| Compound | Theory | Remark | Result |
|---|---|---|---|
| bond scission of adsorbed CH₃CCHC(CH)O that gives CH₃CCHC(C)O* and H* on molybdenum (321) | r2SCAN+rVV10//rev-vdW-DF2 | the same calculation in rev-vdW-DF2 missed its lab check | reaction barrier measured from the adsorbed reactant 0.36 eV |
| reaction RhCp(CO)* → Rh(CO)* + (Cp)* on Si-terminated MnP-type RhSi(011) (axes b < a < c) | rev-vdW-DF2 | this method missed its lab check; a much lower path may exist; DFT didn't follow the whole path | reaction barrier measured from the adsorbed reactant 1.20 eV |
| surface dissociation step CH₃CCH* + * → CH₂CCH* + H* on N/Ti-terminated TiN(100) | RPBE//rev-vdW-DF2 | the reactant is unbound in this method, so this means little | reaction barrier measured from the adsorbed reactant 1.10 eV |
| reaction Ta((CH3)3CN)(N(CH3)2)(NH2)* → Ta((CH3)3CN)(N(CH3)2)(NH)* + H* on N-terminated ε-TaN(10-11) | RPBE//rev-vdW-DF2 | - | reaction barrier measured from the adsorbed reactant 0.82 eV |
| N(CH₃)₂ loss from AlH₂(N(CH₃)₂)* to give AlH₂* + N(CH₃)₂* on RuAl(100) (Al-terminated) | rev-vdW-DF2 | this method missed its lab check | reaction barrier measured from the adsorbed reactant 1.11 eV; transition-state energy relative to the gas-phase reactant -1.61 eV |
| loss of a C atom from CH₃C(C)NH* to the Rh(111) surface, leaving CH₃CNH* + C* | r2SCAN+rVV10//rev-vdW-DF2 | the same calculation in rev-vdW-DF2 missed its lab check; the slab's lower magnetic state isn't used | reaction barrier measured from the adsorbed reactant 0.71 eV |
| the reaction HCO* → CO* + H* on Al/Ni-terminated NiAl(110) | RPBE//rev-vdW-DF2 | - | reaction barrier measured from the adsorbed reactant 0.73 eV |
| bond scission of adsorbed CH₃C(C)CHC(C)CH₂ that gives CH₃C(C)CHC(C)CH* and H* on ruthenium (0001) | rev-vdW-DF2 | this method missed its lab check | reaction barrier measured from the adsorbed reactant 0.75 eV |